Calculated properties

T′-La2PdO4 [I4/mmm], cell parameters taken from La2CuO4 by DFT-PBEsol => density of states within about 0.2 eV of the Fermi energy 0.450 states/eV per atom
CaAl [Cmcm] by DFT-HSE06 => density of states within about 0.2 eV of the Fermi energy 0.381 states/eV per atom, Fermi velocity averaged over the Fermi surface 7.398 10⁵ m/s
AuGaSSe [P63mc], on the lattice of InGaSSe by r²SCAN+D3(BJ)-ATM => density of states within about 0.2 eV of the Fermi energy 0.603 states/eV per atom
AlSc2In [Pmmm] by DFT-PBEsol => density of states within about 0.2 eV of the Fermi energy 0.878 states/eV per atom, Fermi velocity averaged over the Fermi surface 2.661 10⁵ m/s, Hill shear modulus 44.78 GPa, Hill-averaged Young's modulus 112.6 GPa, isotropically averaged Drude plasma energy 3.407 eV, ⟨ρλ⟩ (orientational average) 15.65 10⁻¹⁶ Ω m²
BaNiSn3 [I4mm], biaxial ε∥ = +1%, (001) plane by DFT-r2SCAN => density of states within about 0.2 eV of the Fermi energy 0.376 states/eV per atom, energy relative to the unstrained structure 2.034 meV/atom, direction-averaged in-plane stress σip (positive for tension) 1.145 GPa
TiRhCuSi2 [I-4m2] by DFT-PBEsol => density of states within about 0.2 eV of the Fermi energy 0.432 states/eV per atom, Hill shear modulus 41.11 GPa, Hill-averaged Young's modulus 114.5 GPa, elastic modulus C11 191.2 GPa, elastic modulus C12 185.4 GPa, elastic modulus C13 135.1 GPa
Sn2CuIn [P4/mmm] by DFT-r2SCAN => density of states within about 0.2 eV of the Fermi energy 0.407 states/eV per atom, isotropically averaged Drude plasma energy 9.227 eV, intraband plasma frequency ωp (E ∥ ab) 9.431 eV, ħω_p,c 8.807 eV, ⟨ρλ⟩ (orientational average) 8.130 10⁻¹⁶ Ω m², basal-plane ρλ 7.797 10⁻¹⁶ Ω m²
MgHfIrIn [F-43m] by MS0 => density of states within about 0.2 eV of the Fermi energy 0.414 states/eV per atom, Fermi velocity averaged over the Fermi surface 4.023 10⁵ m/s
Hf3TaC [Pm-3m] by r²SCAN+D3(BJ)+SOC => density of states within about 0.2 eV of the Fermi energy 0.926 states/eV per atom
AuIn2 [Fm-3m], +1.5% uniaxial strain along [110] by optB88-vdW => density of states within about 0.2 eV of the Fermi energy 0.352 states/eV per atom, Fermi velocity averaged over the Fermi surface 11.88 10⁵ m/s, energy relative to the unstrained structure 0.838 meV/atom, uniaxial stress (+ tensile, − compressive) 0.735 GPa
Ti2InS [R3m] by HSEsol => density of states within about 0.2 eV of the Fermi energy 0.509 states/eV per atom, Fermi velocity averaged over the Fermi surface 3.744 10⁵ m/s
rhombohedral nickel subselenide [R32] by DFT-PBEsol => density of states within about 0.2 eV of the Fermi energy 0.407 states/eV per atom, isotropically averaged Drude plasma energy 3.262 eV, intraband plasma frequency ωp (E ∥ ab) 3.249 eV, ħω_p,c 3.288 eV, ⟨ρλ⟩ (orientational average) 18.62 10⁻¹⁶ Ω m², basal-plane ρλ 18.58 10⁻¹⁶ Ω m²
rock-salt ScN [Fm-3m], -3% biaxial strain in the (110) plane by OFR2 => density of states within about 0.2 eV of the Fermi energy 0.022 states/eV per atom, energy relative to the unstrained structure 34.09 meV/atom, direction-averaged in-plane stress σip (positive for tension) -16.45 GPa
RuPt [P4/mmm] by DFT-r2SCAN => density of states within about 0.2 eV of the Fermi energy 1.351 states/eV per atom, Fermi velocity averaged over the Fermi surface 5.036 10⁵ m/s
Au2InPd2Sb [P-4m2] by DFT-PBEsol => density of states within about 0.2 eV of the Fermi energy 0.536 states/eV per atom, elastic modulus C11 107.0 GPa, elastic modulus C12 142.7 GPa, elastic modulus C13 97.27 GPa, elastic modulus C33 151.6 GPa, elastic modulus C44 33.80 GPa
YCo2Ge2 [I4/mmm], biaxial ε∥ = -3%, (001) plane by DFT-HSE06 => density of states within about 0.2 eV of the Fermi energy 0.245 states/eV per atom, energy relative to the unstrained structure 24.50 meV/atom, direction-averaged in-plane stress σip (positive for tension) -8.823 GPa
Pt2CuGa [Pmmm] by TM => density of states within about 0.2 eV of the Fermi energy 0.256 states/eV per atom, Fermi velocity averaged over the Fermi surface 8.460 10⁵ m/s
TaNi [P4/nmm], cell parameters taken from TaPd by DFT (LDA) => density of states within about 0.2 eV of the Fermi energy 0.600 states/eV per atom, Fermi velocity averaged over the Fermi surface 4.046 10⁵ m/s
Zr4MgSn [I422] by rev-vdW-DF2 => density of states within about 0.2 eV of the Fermi energy 1.056 states/eV per atom
Cu5SbTe2 [I4/mmm], cell parameters taken from Ni5SbTe2 by SOGGA => density of states within about 0.2 eV of the Fermi energy 0.335 states/eV per atom
indium mononitride [P-6m2] by AM05 => density of states within about 0.2 eV of the Fermi energy 0.185 states/eV per atom, Fermi velocity averaged over the Fermi surface 3.973 10⁵ m/s
zirconium disulphide [P6_3mc], cell parameters taken from VS2 by TM => density of states within about 0.2 eV of the Fermi energy 0.286 states/eV per atom
hexagonal molybdenum monophosphide, biaxial ε∥ = +2%, (11-20) plane by HISS => density of states within about 0.2 eV of the Fermi energy 0.274 states/eV per atom, Fermi velocity averaged over the Fermi surface 8.201 10⁵ m/s, energy relative to the unstrained structure 19.62 meV/atom, direction-averaged in-plane stress σip (positive for tension) 11.01 GPa
La4PtIn3 [Pmm2] by DFT-PBEsol => density of states within about 0.2 eV of the Fermi energy 1.010 states/eV per atom